[PBEsol] WIrCu (P4/nmm) (remark: without LO-TO splitting): highest zone-center phonon frequency = 251 cm⁻¹
[PET-OMat-S+D3(BJ) (machine-learned potential)] K2ThBr6 (P-31m), -1% uniaxial strain parallel to [11-20] (remark: without LO-TO splitting): highest zone-center phonon frequency = 176 cm⁻¹